Simulation summary

| formula | space group | case | theory | remark | result |
|---|---|---|---|---|---|
| interstitial Cl in amorphous In-Ga-Zn oxide (In:Ga:Zn = 2:1:1) | - | charge -1, as a chloride ion, with Cl bonded to Zn at 2.34 Å, Zn at 2.37 Å, Ga at 2.69 Å | r²SCAN | a learned potential made the glass | harmonic wavenumber of the highest localised defect vibration (host immobilised) 316 cm^-1; AIM charge q(Cl) of that atom -0.67 e |
| N-for-O substitution at a (11-20)-plane 180° domain wall in the R3c phase of LiNbO<sub>3</sub> | - | Y wall, defect charge -1, fractional position (0.625, 0.875, 0.25) in the non-polar parent's rhombohedral cell, areal density one defect per 82 Å² | HSE06 on r2SCAN+rVV10 geometries | not checked against measurements; the two domains differ here, though by symmetry they shouldn't; uncorrected for its images' field, which can attract the wall | defect–domain-wall binding energy (positive = attractive) -0.003 eV; abs(E<sub>domain</sub> 1 − E<sub>domain</sub> 2) of the defect 0.034 eV |
| isolated neutral Lu–Hf atom pair | - | lowest electronic state found, interaction energy divided by the bare nuclear Coulomb repulsion | scalar-relativistic r2SCAN | not checked against measurements; lacks spin-orbit coupling, which matters here | screening function χ at an internuclear separation of 1.8 Å 0.000128; screening function χ at an internuclear separation of 2 Å 3.51e-05; screening function χ at an internuclear separation of 2.2 Å -1.4e-05; screening function χ at an internuclear separation of 2.4 Å -4.19e-05 |
| the third transition state in the aqueous cleavage of the Si-O bond of Si(OH)2F-OSiH3 (a cluster model of SiO2) by acid hydrolysis with H3O⁺ | - | 2 further explicit waters, etchant at 1 mol/L, associative path; at this point: Si-O breaks | ωB97M-V/SMD//B3LYP-D4 | - | Wiberg bond index of the Si–O bond to the leaving group 0.19; charge of the central Si in Knizia's intrinsic atomic orbital scheme 1.98 e; leaving O atom charge (IAO) -0.86 e |
| GaN (P63mc) with Si on 6.25% of the Ga sites (2.7×10²¹ cm⁻³) | - | periodic array of neutral dopants, at the undoped r2SCAN lattice, no spin-orbit coupling | LAK on r2SCAN geometries | not checked against measurements; the Fermi level is uncertain | Fermi energy E<sub>F</sub> above the conduction-band minimum (CBM) 1.799 eV |
| Al(CH<sub>3</sub>)<sub>3</sub> + AlH<sub>3</sub> → AlH(CH<sub>3</sub>)<sub>2</sub> + AlH<sub>2</sub>(CH<sub>3</sub>) (gas-phase ligand exchange) | - | - | CCSD(T)//ωB97X-D3(BJ) | not checked against measurements | ΔH of reaction at 298 K 0.2 kJ/mol |
| wurtzite Al<sub>0.67</sub>Sc<sub>0.33</sub>N with 2.08% Hf on the cation sublattice and 2.08% C on the anion sublattice | - | zero pressure, one Al<sub>31</sub>Sc<sub>16</sub>HfCN<sub>47</sub> SQS | HSE | this method missed its lab check | theoretical VBM–CBM gap (counting any defect levels) 3.9 eV |
| sigma-9 (114)[1-10] symmetric tilt grain boundary in bcc W containing Ni | - | solute coverage of one atom per 0.85 nm² | RPBE | the same calculation in r2SCAN missed its lab check | solute segregation energy to the lowest-energy site from a substitutional site in bulk W (negative if bound) -1.44 eV |
| amorphous WO3 with 4.1 OH per nm² (a model of tungsten's native oxide) | - | reaction O-H* + HfCl4 → O-HfCl3* + HCl at a full inhibitor layer of acetic acid (bound by AcOH + OH* → C2H3O2* + H2O; 3.4 per nm²), 1.46 nm² cell | HSE06-D3(BJ)//r2SCAN+rVV10 | not checked against measurements; one patch of a glass that a learned potential made | energy of the adsorbed products relative to the separated reactants -0.67 eV; ΔE<sub>rxn</sub> (separated reactants → separated products) -0.35 eV |
| c-boron monophosphide | - | Ta interstitial defect (Ta<sub>i</sub>) | HSE | - | nearest-neighbor Ta-B distance (charge state +2) 2.06 Å; nearest-neighbor Ta-B distance (charge state +1) 2.08 Å; nearest-neighbor Ta-B distance (charge state 0) 2.07 Å; nearest-neighbor Ta-B distance (charge state -1) 2.10 Å |
| α-quartz SiO2(10-10) with 7.6 vicinal silanols per nm² | - | etch step (*O)3Si(OH) + HF(g) → (*O)3SiF + H2O(g) (HF replacing OH), simulation box with 1.31 nm² in-plane area | transition-state theory on HSE06-D3(BJ)//r2SCAN+rVV10 | r2SCAN+rVV10 missed its lab check on barriers | log₁₀[r(1 Torr, 25 °C)/s⁻¹] for reaction from the gas phase (r per free site) -9.3; log₁₀[r(1 Torr, 250 °C)/s⁻¹] for reaction from the gas phase (r per free site) -4.4; log₁₀[r(1 Torr, 600 °C)/s⁻¹] for reaction from the gas phase (r per free site) -1.8; log10 k (k in s⁻¹, reaction from the adsorbed state, 25 °C) -9.2; log10 k (k in s⁻¹, reaction from the adsorbed state, 250 °C) 0.1; log10 k (k in s⁻¹, reaction from the adsorbed state, 600 °C) 5.0 |
| Ir(CH3C(O)CC(CH3)O)(acac)2 adsorbed on Ir(111) precovered with 15.5 Si per nm² | - | 1.61 nm² cell, acac: acetylacetonate | rev-vdW-DF2 | an adsorbed state may be short-lived | q<sub>ads</sub> (Bader) -6.51 e; ΔΦ<sub>ads</sub> -1.58 eV; highest harmonic vibrational frequency of the adsorbate 3085 cm^-1 |
| heavily doped SiGe (F-43m) with 1.56% substitution of Ge by Sn ([Sn] = 3.7×10²⁰ cm⁻³) | - | atomically ordered alloy, neutral dopants on a regular lattice, r2SCAN cell of the dopant-free crystal, SOC off | HSE06 on r2SCAN geometries | not checked against measurements | no. of free carriers per dopant (host conduction or valence band) 0.00; theoretical band gap E<sub>g</sub> of the undoped host 1.092 eV; theoretical energy gap between the highest occupied and lowest unoccupied bands of the doped cell on the k-point mesh 1.080 eV |
| bare Ru(0001) | - | reaction Ru(chd)(CO)3 → Ru(chd)(CO)2* + CO* (Ru(chd)(CO)3 = tricarbonyl(1,3-cyclohexadiene)ruthenium) at a full inhibitor layer of pyridine (bound by pyridine → pyridine*; 2.5 per nm²), less one molecule per cell,, 1.57 nm² cell, gas at 10 Pa | transition-state theory on r2SCAN+rVV10 | not checked against measurements; from a constrained structure, not a true saddle; other bonds change too; with estimated vibrations | log₁₀ of the net reaction rate per surface site (s⁻¹) at 150 °C, side reactions ignored 4.2; log₁₀ of the net reaction rate per surface site (s⁻¹) at 250 °C, side reactions ignored 4.1; log₁₀ of the net reaction rate per surface site (s⁻¹) at 350 °C, side reactions ignored 4.1 |
| Al(CH<sub>3</sub>)<sub>3</sub>(a) → Al(CH<sub>3</sub>)<sub>2</sub>(a) + CH<sub>3</sub>(a) at the Al-terminated RuAl(100) surface | - | - | r2SCAN+rVV10//rev-vdW-DF2 | this method puts whole depositions too far uphill | reaction energy with each species adsorbed separately 0.63 eV |
| rock-salt-structured MgO with Mg-site Be substitution (2 in 16 f.u.) | - | one quasi-random cell, (111) film at 0% biaxial strain, space group Cm, pseudocubic axes a ≤ b ≤ c | LDA | not checked against measurements; includes local shifts around the defects | mean polar off-centring of magnesium along the a axis 0.025 Å; polar displacement parallel to b averaged over magnesium sites 0.025 Å; mean polar off-centring of magnesium along the c axis 0.010 Å; ionic contribution to the polarization based on formal charges 18.8 μC cm⁻² |
| HF-mediated hydrolytic Ge–Ge scission of GeH<sub>2</sub>(GeH<sub>3</sub>)-GeH<sub>3</sub>, a cluster model for germanium, in water | - | 3 additional explicit water molecules, 1 M etchant, direct pathway without adduct formation | r2SCAN-D4/SMD//B3LYP-D4 | this method missed its lab check | Gibbs free energy of the reactant complex relative to the separated reactants at 25 °C 26.7 kJ/mol; Gibbs energy of the transition state relative to the separated reactants (Ge-O forms, Ge-Ge breaks and H transfer, 25 °C) 164.6 kJ/mol; Gibbs free energy change from the separated reactants to the product complex at 25 °C 43.3 kJ/mol |
| reduced-density amorphous InGaZnO<sub>4</sub> (ρ = 5.53 g cm⁻³) | - | O atom (neighbours Ga at 1.88 Å (which has 4 O), In at 2.12 Å (5 O), In at 2.20 Å (6 O); 3.09 Å from the defect) at an O vacancy holding one H (charge -1; as H on metal; the missing O was bonded to 1 In and 2 Ga; nearest metals Ga at 1.6 Å, In at 2.3 Å, Ga at 2.6 Å, Zn at 3.5 Å and Ga at 3.5 Å) | r²SCAN | such values missed their lab check; a learned potential made the glass; metals trap two of the electrons, and in HSE06 such forms are almost never as stable as charge +1; includes a lasting rearrangement of the glass | ¹⁷O quadrupole coupling C_Q (eQV_zz/h) 4.81 MHz; quadrupole asymmetry parameter η 0.85 |
| decomposition of adsorbed CHCHCHCHCCHC to adsorbed CHCHCCHC and adsorbed C<sub>2</sub>H<sub>2</sub> on the Rh(111) surface | - | - | r2SCAN+rVV10//rev-vdW-DF2 | the same calculation in rev-vdW-DF2 missed its lab check; the slab's lower magnetic state isn't used | activation barrier relative to the adsorbed reactant 1.17 eV |
| bismuth-doped ZrO<sub>2</sub> in the polar Pca2_1 phase, Bi on 6.25% of cation sites with compensating V_O on 1.56% of O sites | - | zero pressure, one Zr<sub>30</sub>Bi<sub>2</sub>O<sub>63</sub> SQS | r2SCAN+rVV10 | not checked against measurements | average ion-clamped dielectric constant ε<sub>∞</sub> 5.15 |
| β-gallium sesquioxide | No. 12 | C–Sn complex (C<sub>O</sub>–Sn<sub>Ga</sub>), charge +1, at a 3-fold site of O and a 6-fold site of Ga, Cs symmetry, atom: the defect's C, with 1 O, 2 Ga and 1 Sn as neighbours | r²SCAN | - | largest eigenvalue of the on-site force-constant matrix (all other atoms held fixed) 28.9 eV/Å²; intermediate principal value of the onsite force-constant tensor Φ<sub>ii</sub> (all other atoms clamped) 25.4 eV/Å²; self-force constant along the softest principal axis with the rest of the lattice frozen 16.6 eV/Å² |
| AlN(10-10), with one NH2 on each top Al and one H on each top N | - | band of the rock of NH2 bonded to Al (6 modes per cell), 0.9 nm² cell | r2SCAN+rVV10 | - | ω<sub>harm</sub> (intensity-weighted mean) 731 cm^-1; harmonic wavenumber after deuteration (H → D) 551 cm^-1 |
| MgCuSn | F-43m | averaged over orientations, single crystal with fully diffuse surfaces | RPBE + a Boltzmann size-effect model | not checked against measurements; its bulk resistivity comes from a calculation that missed its lab check | line resistivity at 295 K (5 nm CD, aspect ratio 1) 28.4 uOhm cm; line resistivity at 295 K (10 nm CD, aspect ratio 1) 17.6 uOhm cm; line resistivity at 295 K (20 nm CD, aspect ratio 1) 12.0 uOhm cm; line resistivity at 295 K (50 nm CD, aspect ratio 1) 8.69 uOhm cm |
| Al3Sc | Pm-3m | Si on Sc's site | r²SCAN | not checked against measurements | formation energy above that of the most favorable Si site, at the Al-rich extreme where the formation energy of a native defect falls to zero 0.53 eV; formation energy above that of the most favorable Si site, at the Sc-rich extreme where the formation energy of a native defect falls to zero 3.99 eV; formation energy relative to the most stable Si site, at the midpoint of the chemical potential range 2.26 eV |